DFT results

the gas-phase reaction InMe2Cl + NH3 → InMeCl(NH2) + CH4 by transition-state theory on ωB97M-V//PBE0-D3(BJ) (remark: not checked against measurements; the barrier from the reactants' complex may be much higher) => log10 of the reaction frequency per molecule (s⁻¹) in 100 Pa of co-reactant at 200 °C -7.1, log10 of the reaction frequency per molecule (s⁻¹) in 100 Pa of co-reactant at 300 °C -5.4, log10 of the reaction frequency per molecule (s⁻¹) in 100 Pa of co-reactant at 400 °C -4.1
gaseous [TaF5]2, name: tantalum pentafluoride dimer by ωB97M-V//ωB97X-D3(BJ) => Ta 5d character of the excess-electron orbital in the relaxed anion 73 %, F 2p character of the excess-electron orbital in the relaxed anion 17 %, excess-electron orbital weight outside the occupied free-atom shells (relaxed anion) 8 %, RMS orbital radius of the additional electron in the relaxed negative ion 1.3 Å
phosphorus replacing one ruthenium atom in the topmost atomic plane of the aluminum/ruthenium-terminated (110) surface of RuAl by BEEF-vdW on rescaled rev-vdW-DF2 geometries (remark: the same calculation in rev-vdW-DF2 missed its lab check on pure metals) => substitution energy of P for Ru (P referenced to gas-phase PH₃ minus 3/2 H₂, Ru to solid Ru) -0.73 eV, seg. energy (ref. like site at depth 4.2 Å, negative favors this site) -1.67 eV
reduced-density amorphous InGaZnO₄ (ρ = 5.53 g cm⁻³), In atom (with a share of the trapped electrons; neighbours O at 2.13, 2.14 and 2.53 Å; nearest metal Ga at 2.77 Å; 3.12 Å from the defect) at interstitial H (charge -1; as a hydroxyl; nearest metals Ga at 2.4 Å, Zn at 2.5 Å, In at 3.1 Å, Ga at 3.4 Å and Zn at 3.6 Å) by LAK on r²SCAN geometries (remark: such values missed their lab check, which had only other elements; a learned potential made the glass; metals trap two of the electrons, and in HSE06 such forms are almost never as stable as charge +1; includes a lasting rearrangement of the glass) => ¹¹⁵In quadrupolar coupling constant C_Q 381 MHz, quadrupolar asymmetry 0.71